r2SCAN run on Ti₄Nb₃Pt₂ in #164 finished: width of hyperbolic range = 0.00 eV, mean interband ε2 from 800 to 2500 nm = 60
r2SCAN run on Ca₂N₂F in #15 finished: width of hyperbolic range = 1.27 eV, mean interband ε2 from 800 to 2500 nm = 6.0
r2SCAN run on LaRhPtGa₂ in #129 finished: width of hyperbolic range = 0.00 eV, mean interband ε2 from 800 to 2500 nm = 34
r2SCAN run on Sc₅Au₄Ga in #123 finished: width of hyperbolic range = 0.00 eV, mean interband ε2 from 800 to 2500 nm = 26
r2SCAN run on CaAg2Al in Pnma finished: width of hyperbolic range = 0.00 eV, mean interband ε2 from 800 to 2500 nm = 43
r2SCAN run on Ca3Au2In3 in P-62m finished: width of hyperbolic range = 0.00 eV, mean interband ε2 from 800 to 2500 nm = 38
r2SCAN run on La2Ni4Zn5 in Fmmm finished: width of hyperbolic range = 0.00 eV, mean interband ε2 from 800 to 2500 nm = 41
r2SCAN run on Sc₃ZrAg₂ in #123 finished: width of hyperbolic range = 0.00 eV, mean interband ε2 from 800 to 2500 nm = 33
r2SCAN run on Ba3Au2Sn7 in Cmmm finished: width of hyperbolic range = 0.00 eV, mean interband ε2 from 800 to 2500 nm = 44
r2SCAN+rVV10 run on La6TeSe2S3 in C2/m finished: width of hyperbolic range = 0.04 eV, mean interband ε2 from 800 to 2500 nm = 27
r2SCAN run on CoNi2Cu in Pmmm finished: width of hyperbolic range = 0.00 eV, mean interband ε2 from 800 to 2500 nm = 42
r2SCAN run on Zr₆VGa₂ in #189 finished: width of hyperbolic range = 0.00 eV, mean interband ε2 from 800 to 2500 nm = 45
r2SCAN+rVV10 run on Pt2AsTe in R3m finished: width of hyperbolic range = 0.00 eV, mean interband ε2 from 800 to 2500 nm = 40
r2SCAN run on YAgIn₅ in #123 finished: width of hyperbolic range = 0.00 eV, mean interband ε2 from 800 to 2500 nm = 48
r2SCAN run on BaPd₃Au₂ in #191 finished: width of hyperbolic range = 0.00 eV, mean interband ε2 from 800 to 2500 nm = 18
r2SCAN run on CaAg₆Sn₆ in #71 finished: width of hyperbolic range = 0.00 eV, mean interband ε2 from 800 to 2500 nm = 56
r2SCAN run on Ce2CoRu3 in R-3m finished: width of hyperbolic range = 0.00 eV, mean interband ε2 from 800 to 2500 nm = 69
r2SCAN run on CaBi₂TeO₈ in #65 finished: width of hyperbolic range = 0.49 eV, mean interband ε2 from 800 to 2500 nm = 4.8
r2SCAN run on SrLaB₁₂ in #123 finished: width of hyperbolic range = 0.00 eV, mean interband ε2 from 800 to 2500 nm = 4.1
r2SCAN run on Y₂Rh₅As₂ in #123 finished: width of hyperbolic range = 0.00 eV, mean interband ε2 from 800 to 2500 nm = 46
r2SCAN run on Zr₂RuZn₃ in #166 finished: width of hyperbolic range = 0.00 eV, mean interband ε2 from 800 to 2500 nm = 41
r2SCAN run on Hf₆PdSe₂ in #189 finished: width of hyperbolic range = 0.00 eV, mean interband ε2 from 800 to 2500 nm = 41
r2SCAN run on ZnIn₃ in #123 finished: width of hyperbolic range = 0.00 eV, mean interband ε2 from 800 to 2500 nm = 67
r2SCAN+rVV10 run on Ag3Te2 in P4mm finished: width of hyperbolic range = 0.00 eV, mean interband ε2 from 800 to 2500 nm = 10
r2SCAN run on Mg2CuZn in Cmcm finished: width of hyperbolic range = 0.00 eV, mean interband ε2 from 800 to 2500 nm = 58
r2SCAN run on Ba₂Mg₄ZnGa₃ in #115 finished: width of hyperbolic range = 0.00 eV, mean interband ε2 from 800 to 2500 nm = 31
r2SCAN run on Mg3In in P63/mmc finished: width of hyperbolic range = 0.00 eV, mean interband ε2 from 800 to 2500 nm = 64
r2SCAN run on Pd₅AuBi in #123 finished: width of hyperbolic range = 0.00 eV, mean interband ε2 from 800 to 2500 nm = 34
r2SCAN run on CaCu₂In₅ in #71 finished: width of hyperbolic range = 0.00 eV, mean interband ε2 from 800 to 2500 nm = 51
r2SCAN run on Hf2Zr6Pd3Ag in P4/mmm finished: width of hyperbolic range = 0.00 eV, mean interband ε2 from 800 to 2500 nm = 36
r2SCAN run on Y₃IrPd₂ in #65 finished: width of hyperbolic range = 0.00 eV, mean interband ε2 from 800 to 2500 nm = 22
r2SCAN+rVV10 run on LaRhBi2 in P4/nmm finished: width of hyperbolic range = 0.00 eV, mean interband ε2 from 800 to 2500 nm = 36